Computed values

Task: estimate the r2SCAN+rVV10 result for K2CeAg2Se4 in C2/m.
Answer: electron DOS mass mde 27 m₀, NC (300 K) 3.4e+21 cm^-3, ΔE to next CB 0.00 eV, valence-band hole effective mass 1.2 m₀, density of states effective mass of holes 2.6 m₀ and effective density of states in the valence band at 300 K 1.1e+20 cm^-3

Q: What does DFT-r2SCAN give for monoclinic SrLaCuRuO6 in Pc (remark: elastically unstable)?
A: The C46 is -8.4 GPa.

Task: estimate the r2SCAN+rVV10 result for monoclinic PbPaCl6 in C2/m.
Answer: hull distance 54 meV per atom, cohesive energy 4.16 eV/atom, theoretical density 4.33 g/cm³ and E_form (SOC) -1.888 eV/atom

Task: estimate the DFT-r2SCAN result for tetragonal TaAgAu2 in P4/mmm.
Answer: ρλ figure of merit along the worst transport axis 12.5 ×10⁻¹⁶ Ω m²